compound	case	functional	remark	log₁₀ of the desorption rate coefficient in s⁻¹ at 200 °C	log₁₀ of the desorption rate coefficient in s⁻¹ at 300 °C	log₁₀ of the desorption rate coefficient in s⁻¹ at 400 °C
AlH3 adsorbed on Al/Ir-terminated IrAl(110)	-	detailed balance with unit sticking on RPBE//rev-vdW-DF2	the same calculation in rev-vdW-DF2 missed its lab check on binding energies; a bond is so stretched that an adsorbate may be little more than its pieces	-17.8	-12.0	-7.9
CO2(ads) on PtSi(011) (b < a < c setting) with outermost Si layer	-	detailed balance with unit sticking on r²SCAN+rVV10//rev-vdW-DF2	the same calculation in rev-vdW-DF2 missed its lab check on binding energies	8.7	10.0	10.8
atomic Cl adsorbed on Si/Ti-terminated Ti5Si3(0001)	-	detailed balance with unit sticking on rev-vdW-DF2	this method missed its lab check on binding energies; the program warned about an electronic state	-39.2	-29.8	-23.2
SiO on Si-terminated hexagonal MoSi2(10-11)	-	detailed balance with unit sticking on optB88-vdW//rev-vdW-DF2	the same calculation in rev-vdW-DF2 missed its lab check on binding energies	-10.7	-5.9	-2.6
CH3NC(CH3)NCH2/Ru(10-11) adsorption system	-	detailed balance with unit sticking on r²SCAN+rVV10//rev-vdW-DF2	the same calculation in rev-vdW-DF2 missed its lab check on binding energies	-25.3	-17.6	-12.2
HN(CH3)2 adsorbed on NiSi(111) exposing both Ni and Si atoms	-	detailed balance with unit sticking on optB88-vdW//rev-vdW-DF2	the same calculation in rev-vdW-DF2 missed its lab check on binding energies	1.7	4.4	6.2
cyclo[CH2CH2CH2CH2CH2CH2] adsorbed on N/Ti-terminated TiN(100)	-	detailed balance with unit sticking on r²SCAN+rVV10//rev-vdW-DF2	the same calculation in rev-vdW-DF2 missed its lab check on binding energies	9.6	10.5	11.1
C2H6* on Si-terminated TiSi2(021) (C49 phase, cell with a < c < b)	-	detailed balance with unit sticking on optB88-vdW//rev-vdW-DF2	the same calculation in rev-vdW-DF2 missed its lab check on binding energies	11.4	11.6	11.8
MoCl3/Mo(111) adsorption system	-	detailed balance with unit sticking on r²SCAN+rVV10//rev-vdW-DF2	the same calculation in rev-vdW-DF2 missed its lab check on binding energies; some starts fell apart, so it may be short-lived	-58.4	-45.1	-35.7
NO adsorbed on Si-terminated NbSi2(10-12)	-	detailed balance with unit sticking on rev-vdW-DF2	this method missed its lab check on binding energies; the surface itself rearranges; some starts fell apart, so it may be short-lived	-12.9	-7.7	-4.0
SiH(CH3)3 adsorbed on Ir(111)	-	detailed balance with unit sticking on optB88-vdW//rev-vdW-DF2	the same calculation in rev-vdW-DF2 missed its lab check on binding energies	9.4	10.3	10.9
cyclo[CH(SiH3)CHCHCHCH]* on Si-terminated RhSi(011) (MnP structure, b < a < c)	-	detailed balance with unit sticking on optB88-vdW//rev-vdW-DF2	the same calculation in rev-vdW-DF2 missed its lab check on binding energies; a pose with a barely broken bond is lower; some starts fell apart, so it may be short-lived	2.0	5.1	7.2
cyclo[CH2CH2CH2CHCH] surface species on tungsten (110)	-	detailed balance with unit sticking on RPBE//rev-vdW-DF2	the same calculation in rev-vdW-DF2 missed its lab check on binding energies	10.5	11.8	12.7
SiH3N(C(CH3)(NCH3))(CH3) adsorbed on Sc/Si-terminated ScSi(010) (axes c < a < b)	-	detailed balance with unit sticking on optB88-vdW//rev-vdW-DF2	the same calculation in rev-vdW-DF2 missed its lab check on binding energies	-6.0	-1.4	1.8
CH2CCHCCH adsorbed on θ-CuAl2(001) with Al termination	-	detailed balance with unit sticking on r²SCAN+rVV10//rev-vdW-DF2	the same calculation in rev-vdW-DF2 missed its lab check on binding energies	-18.3	-11.6	-6.9
CH2CCH2 adsorbed on RhAl(110) exposing both Al and Rh atoms	-	detailed balance with unit sticking on optB88-vdW//rev-vdW-DF2	the same calculation in rev-vdW-DF2 missed its lab check on binding energies	1.6	4.3	6.3
CH3I adsorbed on Ni(111)	-	detailed balance with unit sticking on rev-vdW-DF2	this method missed its lab check on binding energies	5.2	6.9	8.0
CH2CNH adspecies on the Si termination of CoSi2(111)	-	detailed balance with unit sticking on RPBE//rev-vdW-DF2	the same calculation in rev-vdW-DF2 missed its lab check on binding energies	5.1	7.4	9.1
NiF2 on Ni-terminated δ-Ni2Si(100), axes b < a < c	-	detailed balance with unit sticking on rev-vdW-DF2	this method missed its lab check on binding energies; a pose with a barely broken bond is lower; some starts fell apart, so it may be short-lived	-13.9	-8.6	-4.9
ZnI2/Cu(111) adsorption system	-	detailed balance with unit sticking on r²SCAN+rVV10//rev-vdW-DF2	the same calculation in rev-vdW-DF2 missed its lab check on binding energies; an adsorbate has partly split; close to its periodic image, so may depend on the cell's size; some starts fell apart, so it may be short-lived	-8.5	-4.4	-1.5
Hacac* on Rh(111)	Hacac: acetylacetone (enol)	detailed balance with unit sticking on r²SCAN+rVV10//rev-vdW-DF2	the same calculation in rev-vdW-DF2 missed its lab check on binding energies; the slab's lower magnetic state isn't used	-2.1	1.7	4.3
SiH3CH3(ads) on IrSi(011) (b < a < c setting) with outermost Si layer	-	detailed balance with unit sticking on rev-vdW-DF2	this method missed its lab check on binding energies	11.5	12.1	12.4
CH2NH adsorbed on CoSi(100) exposing both Co and Si atoms	-	detailed balance with unit sticking on optB88-vdW//rev-vdW-DF2	the same calculation in rev-vdW-DF2 missed its lab check on binding energies	-1.6	1.8	4.1
SiF2/RuSi(110) (CsCl-type, Ru/Si-terminated)	-	detailed balance with unit sticking on RPBE//rev-vdW-DF2	the same calculation in rev-vdW-DF2 missed its lab check on binding energies	-1.8	1.4	3.6